Simulation summary

2H-tungsten disulphide, As on the W site (As_W) by HSE06 (remark: this charge state isn't settled) => dNN(As–S) at q = -2 2.41 angstrom, arsenic displacement from the lattice site in the -2 charge state 0.34 angstrom
baddeleyite-type hafnium dioxide, Nb on the Hf site (Nb_Hf), spin state with total moment 1 μB for defect charge 0 and 2 μB for defect charge -1 by HISS (remark: such barriers missed their lab check, and real ones can be far lower) => electron capture barrier Eb (classical, CCD, initial charge state q = 0) 0.07 eV, Marcus electron-capture barrier, q = 0 0.07 eV
F at the Mo(110)/TiN(111) coincidence interface with Ti-terminated TiN, 0.98 nm² of interface per solute atom, surface cell ratio 14:13, relative rotation 0.8°, residual TiN strain 0.2% / -2.7% by RPBE (remark: not checked against measurements; an idealized interface, with no sites tried inside the TiN) => min E_seg vs. substitutional solute in bulk Mo (E_seg < 0: segregation favored) -2.58 eV
a-InGaZnO4 obtained at a quenching rate of 3 K ps⁻¹, In atom (with a share of the trapped electrons; neighbours O at 2.12, 2.22, 2.27 and 2.28 Å; nearest metal In at 2.82 Å; 4.11 Å from the defect) at interstitial H (charge -1; as a hydroxyl; nearest metals In at 2.3 Å, Ga at 2.5 Å, In at 2.5 Å, Ga at 2.8 Å and Zn at 3.0 Å) by r²SCAN (remark: not checked against measurements; a learned potential made the glass; metals trap two of the electrons, and in HSE06 such forms are almost never as stable as charge +1; without the cell's charged background, about 0.2 eV higher per unit of positive charge; with the core hole its sign may differ) => initial-state contribution to the In 1s binding energy shift from the average over In atoms in the defect-free film -0.15 eV, initial-state In 1s core-level shift (CLS) from the same atom's binding energy in the pristine structure -0.09 eV
WSe2 multilayer consisting of 3 layers in AbA-CaC-AcA registry, site letters run upward through the stack, cations lowercase and anions uppercase by rev-vdW-DF2 with spin-orbit coupling (remark: not checked against measurements) => valence-band maximum (VBM) at K vs. vacuum above the slab -5.032 eV, proportion of the valence-band-edge state localised in layer 1 from the bottom 99 %, proportion of the valence-band-edge state localised in layer 2 from the bottom 1 %, proportion of the valence-band-edge state localised in layer 3 from the bottom 0.00 %, vacuum-aligned CBM at fractional position 0.56 along Γ→K (top-side vacuum reference) -4.038 eV, layer-projected weight of the conduction band minimum (CBM) on layer 1 from the bottom 24 %
reaction Ru(EtCp)(dmpd)* → Ru(EtCp)* + dmpd* on Ru(0001) precovered with 10.1 H per nm², 1.59 nm² cell, dmpd: 2,4-dimethylpentadienyl by RPBE//rev-vdW-DF2 (remark: the search may have missed a lower arrangement of the layer; only an estimate, as no saddle converged; the clean surface's value is doubtful; further bonds break past the saddle) => difference in gas-referenced transition-state energy between the covered and clean surfaces (covered − clean) 0.27 eV
reaction cyclo[CH(SiH2)CHCHCHCH]* → cyclo[CH(SiH)CHCHCHCH]* + H* on Si-terminated hexagonal MoSi2(10-11) by optB88-vdW//rev-vdW-DF2 (remark: not checked against measurements) => ΔE of reaction with adsorbates at infinite separation -0.54 eV
indium(III) nitride (InN), B on the N site (B_N) by HSE06 => dNN(B–N) at q = +2 1.29 angstrom, boron displacement from the lattice site in the +2 charge state 2.97 angstrom